Formula & Symmetry & System & Method & Remark & Result \\
\hline
(20-21)-oriented Ga$_{3}$IrTi$_{2}$ surface & No. 194 & - & r2SCAN meta-GGA & - & surface energy σ 1.43 J/m² \\
PbNi$_{5}$Sc$_{12}$ & No. 71 & - & r2SCAN meta-GGA & - & volumetric mass density 4.84 g/cm³; E$_{hull}$ (compound itself excluded from the hull) -17 meV atom⁻¹; cohesive energy (E$_{coh}$) 4.52 eV per atom; DOS(E$_{F}$) 0.89 per eV per atom \\
Ca3AsN & Pnma & neutral Ca vacancy, Ca-rich & r2SCAN meta-GGA & - & formation energy 3.74 eV \\
(10-11)-oriented Mn$_{2}$SrF$_{6}$ surface & No. 162 & - & r2SCAN+U+rVV10 & - & E$_{vac}$ − E$_{CBM}$ (semilocal DFT) 2.51 eV; semilocal ionisation potential IP = E$_{vac}$ − E$_{V}$ 5.85 eV \\
(211)-oriented AuFe$_{7}$ surface & No. 229 & - & r2SCAN meta-GGA & - & surface energy σ 2.16 J/m² \\
(20-1)-oriented Nb$_{2}$O$_{5}$ surface & No. 12 & - & the study of adsorption in HSE06+D4 (starting from r2SCAN's structures) & - & ΔE$_{ads}$(OH) at the HSE06-D4 level 1.80 eV \\
Al$_{3}$Zr$_{2}$ & No. 65 & - & r2SCAN meta-GGA & the magnetic order is undecided & net magnetic moment μ 0.08 μ_B/atom \\
Bi2CuO4 & P4/ncc & (100) surface & RPBE & relaxed again to a volume 9% larger than its try's & energy of chlorine adsorption with the revised Perdew–Burke–Ernzerhof (RPBE) functional -0.54 eV \\